When KLiTiSiO5 (space group P4/nmm) is calculated with DFT-r2SCAN, the density is 3.10 g/cm³, the energy above competing phases is 41 meV/atom and the cohesive energy is 5.75 eV/atom.
When CsFe14Co12Ga4 (space group P4/mmm) is calculated with DFT-r2SCAN (remark: the magnetic order is undecided), the largest atomic moment is 3.09 μB, the magnetisation is 1.73 T, the size of the spin polarisation at Fermi level is 41 % and the lead of parallel spins over the best other order is 0.0 meV per magnetic atom.
We ran HSEsol on monoclinic Ca<sub>2</sub>MgSc<sub>2</sub>HfO<sub>8</sub> (space group P2<sub>1</sub>/c) and found that its formation energy is -3.47 eV per atom.
When monoclinic Cu<sub>2</sub>ZnSiSeS<sub>3</sub> (space group Cm) is calculated with DFT-HSE06, the calculated least direct gap is 2.28 eV and the calculated band gap with spin-orbit coupling is 2.27 eV.
We ran r²SCAN+rVV10 on the (111) face of monoclinic RbScAl<sub>4</sub>CTeSe<sub>5</sub> (space group Cm) and found that its surface energy is 0.77 J/m².
We ran DFT-PBEsol on the (130) face of CrB-type MnB and found that its work function is 5.08 eV.
We ran DFT-r2SCAN on tetragonal Mn<sub>2</sub>Co<sub>5</sub>Si<sub>12</sub> (space group P4/mmm) and found that its net magnetic moment is 0.00 μB per atom.
We ran HSEsol on monoclinic Ag<sub>15</sub>Mg<sub>8</sub>InGe<sub>8</sub>Se<sub>32</sub> (space group P2) and found that its formation energy is -0.55 eV per atom.